First-principles data

PBEsol gives ordered Sr2Si0.5Ge0.5O4 (No. 22) a mean high-frequency relative permittivity of 3.214 and a long-wavelength index of refraction (isotropic average) of 1.793. CHGNet 0.3.0 (machine-learned potential) gives C5CrSi3Ti (No. 156) (under biaxial strain of +1% in the (0001) plane) a mean atomic volume of 11.0 Å^3/atom. PET-OMat-S (machine-learned potential) predicts that HgTe3Zn2 (No. 20) has a B_0 of 39 GPa. PET-MAD-S 1.6 (machine-learned potential) gives CaGaSr (No. 129) an elastic tensor component C11 of 20.16 GPa, an elastic tensor component C12 of 29.77 GPa, an elastic tensor component C13 of 21.72 GPa, an elastic tensor component C33 of 37.98 GPa and an elastic tensor component C44 of 14.19 GPa.